DFT results

compound; system; functional; remark; result
reaction Ti(cyclo[CCHCHCHCH])* → Ti* + cyclo[CCHCHCHCH]* on Si/Ti-terminated C54-TiSi2(131) (axes a < b < c); -; RPBE//rev-vdW-DF2; DFT didn't follow the whole path; E_TS − E_IS, with the adsorbed reactant as initial state 1.83 eV
H loss from Ta(CH₃)₃Cl₂* to give Ta(CH₂)(CH₃)₂Cl₂* and H* on the Si-terminated (10-12) facet of TaSi₂ already carrying 6.5 I adatoms per nm²; A = 1.53 nm²; RPBE//rev-vdW-DF2; "the surface itself rearranges; an adsorbed state may be short-lived; the layer rearranges into a higher form than its reference, and a lower one may exist; the search may have missed a lower arrangement of the layer; the reactant is unbound in this method, so this means little"; E_TS − E_IS, with the adsorbed reactant as initial state 3.67 eV
hydrogen loss from adsorbed CH₃C(CH₂)N (CH₃C(CH₂)N* → CH₂C(CH₂)N* + H*) on the Ni/Si-terminated NiSi(010) slab with bulk axes b < a < c; -; r2SCAN+rVV10//rev-vdW-DF2; the same calculation in rev-vdW-DF2 missed its lab check; E_TS − E_IS, with the adsorbed reactant as initial state 0.65 eV
O loss from MoO₂Br₂* to give MoOBr₂* and O* on the Si-terminated (110) facet of Mo₃Si already carrying 14.8 H adatoms per nm²; A = 1.35 nm²; r2SCAN+rVV10//rev-vdW-DF2; "the same calculation in rev-vdW-DF2 missed its lab check on clean surfaces' barriers; the layer rearranges into a higher form than its reference, and a lower one may exist; the barrier may be too high, as the path starts above the reactants' lowest state"; E_TS − E_IS, with the adsorbed reactant as initial state 1.38 eV
reaction Ir(MeCp)(cod)* → Ir(cod)* + (MeCp)* on Ir(111) precovered with 5.6 CO per nm²; 1.61 nm² cell, cod: 1,5-cyclooctadiene; rev-vdW-DF2; "this method missed its lab check on clean surfaces' barriers; DFT didn't follow the whole path"; "E_TS − E_IS, with the adsorbed reactant as initial state 1.27 eV; transition-state level on the energy profile, with the gas-phase reactant as zero 0.16 eV"
decomposition of surface-bound SiFI₃ to surface-bound SiFI₂ and I on Si-terminated ZrSi₂(021) (c < a < b); -; optB88-vdW//rev-vdW-DF2; "the same calculation in rev-vdW-DF2 missed its lab check; the saddle is mainly another motion than the bond's breaking"; "E_TS − E_IS, with the adsorbed reactant as initial state 0.02 eV; transition-state level on the energy profile, with the gas-phase reactant as zero -0.90 eV"
the reaction CH2CHCH2* → CH2CCH2* + H* on Si-terminated NiSi2(111) precovered with 5.2 CH3 per nm²; 1.15 nm² cell; RPBE//rev-vdW-DF2; -; "E_TS − E_IS, with the adsorbed reactant as initial state 1.55 eV; reverse activation barrier from the separately adsorbed products 1.02 eV; transition-state destabilisation relative to the clean surface, both energies referenced to the gas (positive = less stable) 0.74 eV"
reaction Rh(acac)(cod)* → Rh(cod)* + acac* on Rh(111) precovered with 7.6 O per nm²; 1.57 nm² cell, acac: acetylacetonate, cod: 1,5-cyclooctadiene; optB88-vdW//rev-vdW-DF2; "the same calculation in rev-vdW-DF2 missed its lab check on clean surfaces' barriers; the layer rearranges into a higher form than its reference, and a lower one may exist; the layer has a lower arrangement that the search missed; the search may have missed a lower arrangement of the layer"; E_TS − E_IS, with the adsorbed reactant as initial state 1.05 eV
SiF₂(CH₃)₂(a) → SiF₂CH₃(a) + CH₃(a) on the platinum (111) surface; -; r2SCAN+rVV10//rev-vdW-DF2; the same calculation in rev-vdW-DF2 missed its lab check; "E_TS − E_IS, with the adsorbed reactant as initial state 0.99 eV; transition-state level on the energy profile, with the gas-phase reactant as zero 0.45 eV"
the reaction COH* → CO* + H* on Al/Cu-terminated θ-CuAl2(101); -; r2SCAN+rVV10//rev-vdW-DF2; the same calculation in rev-vdW-DF2 missed its lab check; E_TS − E_IS, with the adsorbed reactant as initial state 0.63 eV
reaction Rh(CH2CHCH)* → Rh* + CH2CHCH* on Al/Rh-terminated RhAl(110) precovered with 11.9 Al per nm²; A = 1.01 nm²; r2SCAN+rVV10//rev-vdW-DF2; "the same calculation in rev-vdW-DF2 missed its lab check on clean surfaces' barriers; the saddle has no imaginary mode on a rigid slab; the surface itself rearranges"; "E_TS − E_IS, with the adsorbed reactant as initial state 0.57 eV; reverse activation barrier from the separately adsorbed products 1.19 eV"
the reaction Al(iPr-amd)Cl2* → Al(iPr-amd)Cl* + Cl* on Al/Cu-terminated η2-CuAl(001) (axes b < c < a); iPr-amd: N,N'-diisopropylacetamidinate; rev-vdW-DF2; this method missed its lab check; "E_TS − E_IS, with the adsorbed reactant as initial state 0.01 eV; transition-state level on the energy profile, with the gas-phase reactant as zero -1.68 eV"